DFT results

DFT (LDA) run on spinel ZnGa2O4 finished: formation energy from the elements = -2.12 eV atom⁻¹
PBE+D3(BJ) run on VSn2S6 in P-3m1, (0001) plane strained biaxially by +2% finished: lattice parameter a = 3.621 angstrom, c = 16.66 angstrom, crystal density = 4.221 g/cm3, avg. NN distance r_NN = 2.526 angstrom, shortest S–neighbor distance in the first coordination shell = 2.438 angstrom, maximum distance from S to its first-shell neighbors = 2.571 angstrom
PET-OMat-S (machine-learned potential) run on RuNiCu3 in I4mm finished: volume = 12.1 Å^3/atom
SevenNet-0+D3(BJ) (machine-learned potential) run on CdMnTe2 in R3m, -1.5% strain applied along the [11-20] axis (remark: not the ground state) finished: volume = 32.3 Å^3/atom
GW (G0W0 from PBE) run on ordered In0.5Al0.5Sb in P-4m2 finished: computed E_gap = 1.10 eV
GW (G0W0 from PBE) run on ordered In0.5Al1.5O3 in R3 finished: computed E_gap = 5.56 eV
DFT-r2SCAN run on In3GaSe3S in P3m1, (0001) plane strained biaxially by +1.2% finished: computed E_gap = 0.67 eV
DFT-HSE06 run on zinc-blende BeSe, -3.6% axial strain along [111] at fixed cross-section finished: computed E_gap = 3.15 eV; vs experiment: unstrained BeSe (adamantine, F-43m): band gap = 4.3 eV (300 K)
rev-vdW-DF2 run on CrSe2 in Pa-3 finished: formation energy from the elements = -0.38 eV atom⁻¹
MACE-MPA-0 (machine-learned potential) run on hexagonal LaCl3 finished: volume = 27.4 Å^3/atom
DFT-PBE run on ordered Ga0.75Al0.25As in Amm2, under 6 GPa pressure finished: volume = 22.1 Å^3/atom
DFT-r2SCAN run on Ge3SiO8 in C2/m, -2.4% uniaxial strain along [001] finished: volume = 8.9 Å^3/atom
DFT-PBEsol run on MoSi2-type Hf2Cu in I4/mmm finished: basal-plane ρλ = 15.23 10⁻¹⁶ Ω m², out-of-plane (c-axis) ρλ product = 22.84 10⁻¹⁶ Ω m²
WC run on BAlAsSb in R3m finished: computed E_gap = 0.61 eV
PBE+U run on NaAgMnF6 in P42nm finished: computed lowest unoccupied minus highest occupied band energy on the Brillouin-zone sampling grid (can exceed the band gap, 0 if smaller than 0.1 eV) = 0.94 eV
DFT-PBEsol run on 2H-WSe2 in P6_3/mmc, [1-100]–[0001] shear strain: +3% (remark: doubtful) finished: electron effective mass = 0.44 m_e